Computed values

| Formula | Space group | System | Method | Result |
|---|---|---|---|---|
| pseudowollastonite (CaSiO3) | C2/c | F on O's site, site 8f at 0.15 0.15 0.19 | r2SCAN with HSE06 band edges | emission FWHM at 300 K for hole capture in charge state -1 0.94 eV |
| Ca3Zn3Te2O12 | Ia-3d | Ca vacancy | r2SCAN with HSE06 band edges | 300 K emission peak width (FWHM) for capture of a CBM electron by the -1 charge state 0.65 eV |